DFT results

* rutile SnO2 (space group P42/mnm), H on O's site, charge +1, no free-carrier scattering, 1e20 defects/cm³, averaged over directions: PBEsol (partly with r²SCAN force constants) + T-matrix and Boltzmann transport (remark: the same calculation in r2SCAN missed its lab check on dopants that give free carriers; rough, as a distortion around the defect is nearly unstable) lattice thermal conductivity κ_L at 300 K in the mass-only approximation for defect scattering 38.0 W/m·K
* 4H-SiC, In atom occupying a C lattice site, 4H polytype, hexagonal carbon site, q = +1, 2 unpaired spins, without phonon-carrier scattering, defect density 1e20 cm⁻³, orientation-averaged: HSE06 (partly with r²SCAN force constants) + T-matrix and Boltzmann transport (remark: the same calculation in r2SCAN missed its lab check on dopants that give free carriers; leaves out scattering by the defect's spin or reorientation; from a small supercell, whose images affect the defect strongly) lattice thermal conductivity κ_L at 300 K in the mass-only approximation for defect scattering 167 W/m·K
* hexagonal GaN, Mn atom occupying a Ga lattice site, neutral defect with 4 unpaired electrons, concentration 1 × 10²⁰ cm⁻³: r²SCAN + T-matrix and Boltzmann transport (remark: this method missed its lab check; leaves out scattering by the defect's spin or reorientation) κ_L (⊥ c, 300 K) 130 W/m·K, lattice thermal conductivity along the c axis at 300 K 121 W/m·K
* zinc-blende GaAs (space group F-43m), Co on Ga's site, charge -1, 3 unpaired electrons, no free-carrier scattering, 1e20 defects/cm³: PBEsol (partly with r²SCAN force constants) + T-matrix and Boltzmann transport (remark: the same calculation in r2SCAN missed its lab check on dopants that give free carriers; the defect's scattering is probably a little low; leaves out scattering by the defect's spin or reorientation; the change in the bonds probably reaches beyond the atoms calculated) 300 K lattice thermal conductivity with phonon MFPs boundary-limited to 20 nm 5.74 W/m·K, 300 K lattice thermal conductivity with phonon MFPs boundary-limited to 100 nm 12.2 W/m·K, 300 K lattice thermal conductivity with phonon MFPs boundary-limited to 1000 nm 22.7 W/m·K
* cubic BN, Zn atom occupying a B lattice site, charge state +1, 2 unpaired electrons, free-carrier scattering neglected, defect concentration 1 × 10²⁰ cm⁻³: PBEsol (partly with r²SCAN force constants) + T-matrix and Boltzmann transport (remark: the same calculation in r2SCAN missed its lab check on dopants that give free carriers; the defect's scattering is probably a little low; leaves out scattering by the defect's spin or reorientation; rough, as its spin state depends on the k-points) 300 K lattice thermal conductivity with phonon MFPs boundary-limited to 20 nm 55.7 W/m·K, 300 K lattice thermal conductivity with phonon MFPs boundary-limited to 100 nm 128 W/m·K, 300 K lattice thermal conductivity with phonon MFPs boundary-limited to 1000 nm 208 W/m·K
* wurtzite ZnO (space group P6_3mc), Ga atom occupying a Zn lattice site, direction-averaged, defect charge +1, carrier-phonon scattering not included: PBEsol (partly with r²SCAN force constants) + T-matrix and Boltzmann transport (remark: the same calculation in r2SCAN missed its lab check on dopants that give free carriers; the defect's scattering is probably a little low) phonon thermal conductivity at 300 K and a defect density of 1 × 10¹⁷ cm⁻³ 46.4 W/m·K, lattice thermal conductivity κ_L (300 K, 1e18 defects/cm³) 46.3 W/m·K, lattice thermal conductivity (LTC) with 1 × 10^19 defects/cm^3 at T = 300 K 46.0 W/m·K, phononic thermal conductivity at 300 K with 1 × 10²⁰ defects per cubic centimeter 42.7 W/m·K, phononic thermal conductivity at 300 K with 1 × 10²¹ defects per cubic centimetre 28.2 W/m·K
* zinc blende InP (space group F-43m), Zr atom occupying an In lattice site, +1 charge state, 1 × 10²⁰ defects per cm³, excluding phonon scattering by free carriers: PBEsol (partly with r²SCAN force constants) + T-matrix and Boltzmann transport (remark: the same calculation in r2SCAN missed its lab check on dopants that give free carriers; the defect's scattering is probably a little low) lattice thermal conductivity at 300 K with defect scattering from force-constant changes only 23.6 W/m·K
* α-Al2O3, Mn atom occupying an Al lattice site, charge state +1, 3 unpaired electrons, free-carrier scattering neglected, defect concentration 1 × 10²⁰ cm⁻³: r²SCAN + T-matrix and Boltzmann transport (remark: this method missed its lab check on dopants that give free carriers; the defect's scattering is probably a little low; leaves out scattering by the defect's spin or reorientation) κ_L (⊥ c, 300 K) 35.8 W/m·K, lattice thermal conductivity along the c axis at 300 K 37.3 W/m·K